{"formula": "InGaZnO₄ (amorphous, quench rate = 270 K/ps)", "case": "In atom (neighbours O at 2.04, 2.25 and 2.36 Å; H at 1.92 Å; nearest metal In at 3.30 Å; 1.8 Å from the defect) with the most spin in its sphere at an O vacancy holding one H (charge 0; as H on metal; the missing O was bonded to 2 In and 1 Zn; nearest metals In at 1.8 Å, In at 2.0 Å, In at 2.6 Å, Ga at 3.2 Å and Ga at 3.3 Å)", "xc": "LAK on r2SCAN geometries", "remark": "not checked against measurements; a learned potential made the glass; the isotropic part lacks core polarization; this form is never the stable one in HSE06", "A_iso(¹¹⁵In) [MHz]": 4319, "A_min(¹¹⁵In) (hyperfine principal value of smallest magnitude) [MHz]": 4217, "¹¹⁵In HFCC (intermediate-magnitude principal component) [MHz]": 4221, "¹¹⁵In hyperfine interaction along the principal axis of strongest coupling [MHz]": 4521}